DFT results

- α-cristobalite SiO2(101) with 4.9 single silanols per nm², reaction O-SiH3* + MeNH2 → O-SiH2(NHMe)* + H2 (co-reactant's ligand exchange; following O-H* + SiH3(NiPr2) → O-SiH3* + HNiPr2; the grafted Si is bonded to one O of the surface), 1.63 nm² cell: r2SCAN+rVV10 lower limit of the transition-state imaginary vibrational frequency 680 1/cm
- I loss from adsorbed SiH2I2 to give SiH2I* and I* on Co/Si-terminated CoSi(100) with 20.5 atoms/nm² of predeposited Co, slab cell with a surface area of 1.17 nm²: r2SCAN+rVV10//rev-vdW-DF2 (remark: not checked against measurements; the energy of spin polarization is rev-vdW-DF2's; an adsorbed state may be short-lived; it may split as it lands; the slab's lower magnetic state isn't used) energy of reaction with all species adsorbed separately -3.08 eV
- TiAlN2 (I41/amd), iridium diffusion via vacancies, ordered compound, not a random alloy, X_N–V_N pair (X = migrating atom): PBEsol on r2SCAN geometries (remark: the same calculation in r2SCAN missed its lab check; diffusion in real samples may be far faster) diffusion activation energy at the equilibrium vacancy concentration, N2 reference 6.16 eV
- monoclinic diarsenic tritelluride, niobium substitutional on arsenic, 4i Wyckoff site, 6 Te neighbours, mean distance 2.87 Å: DFT-HSE06 (remark: spin-orbit coupling matters here, and is left out; less sure for a partly filled d or f shell; a charge may not be stable; this method missed its lab check) E(+2/+1) - E_VBM 0.22 eV, E_CBM - E(+2/+1) 0.51 eV
- CH3CCH(ads) → CH3CC(ads) + H(ads) on Al/Cu-terminated η2-CuAl(001) in the b < c < a axis setting: rev-vdW-DF2 (remark: not checked against measurements) energy of reaction with all species adsorbed separately 0.78 eV
- amorphous Ga-Zn oxide (Ga:Zn = 1:1), O atom (neighbours Ga at 1.87 Å (which has 4 O), Ga at 1.93 Å (4 O), Zn at 1.97 Å (3 O), Ga at 2.19 Å (5 O); 3.08 Å from the defect) at interstitial H (charge -1; as H on metal; nearest metals Zn at 1.6 Å, Zn at 2.2 Å, Zn at 2.4 Å, Zn at 2.8 Å and Ga at 2.8 Å): DFT-r2SCAN (remark: such values missed their lab check; a learned potential made the glass; usually not the lowest form at this charge; includes a lasting rearrangement of the glass) C_Q(¹⁷O) 2.73 MHz, quadrupolar asymmetry parameter ηQ 0.67
- CHC* → C2* + H* on Ru(10-15) precovered with 8.9 O/nm², slab cell with a surface area of 1.35 nm²: r2SCAN+rVV10//rev-vdW-DF2 (remark: not checked against measurements; the layer rearranges into a higher form than its reference, and a lower one may exist; the search may have missed a lower arrangement of the layer) energy of reaction with all species adsorbed separately 0.64 eV
- the reaction Mo(CH2CHCH2)Cp(CO)2* → Mo(CH2CHCH)Cp(CO)2* + H* on Mo(110) precovered with 9.1 CO per nm², 1.75 nm² cell: r2SCAN+rVV10//rev-vdW-DF2 (remark: the same calculation in rev-vdW-DF2 missed its lab check on clean surfaces' barriers; any barrier to entering the layer is left out) TS energy vs. gas-phase reactant -2.86 eV
- Cl_O defect in a-Ga-Zn-O (Ga/Zn = 2/1), mean across sites: DFT-r2SCAN (remark: a learned potential made the glass; not checked against measurements) Fermi level, counted upwards from the conduction band minimum, at which the ion takes two electrons and parts into a neutral O vacancy and a distant ion (charge +1) 0.28 eV
- unsupported monoclinic θ-Al2O3(010) film (C2/m, 10 cation layers), 3 adsorbed H2O per face per 64 Å² surface unit cell, indices based on a 11.8 × 2.9 × 5.6 Å unit cell: r2SCAN+rVV10 (remark: not checked against measurements; sensitive to the arrangement of H; the k-mesh can miss a band edge) ionisation energy I (mean of top and bottom faces) 7.40 eV, EA (average of both surfaces) 2.38 eV, calculated energy band gap (counting any surface states) 5.02 eV
- short-circuited Ru(0001)/Pca2_1-ZrO2(111)/Ru(0001) heterostructure, 6 cation planes thick, hcp Ru strained to fit the film, abrupt single-domain model, polarization counted from cubic fluorite, polarized from bottom to top, with one O vacancy just under cation plane 2 from the bottom (by its place in the cubic fluorite), on a site that is fourfold in the bulk, one per 46 Å², neutral cell: r2SCAN+rVV10 (remark: not checked against measurements; includes a local reversal of the film's polarization; the defect may be spread over several sites) vacancy formation energy E_f (O2 reference at 0 K, no correction) 5.45 eV
- CuBe (Pm-3m), fully relaxed (112)[-1-11] shear deformation: RPBE Cauchy shear stress at 17.5% shear strain 3.47 GPa, Cauchy shear stress at 21% shear strain 3.86 GPa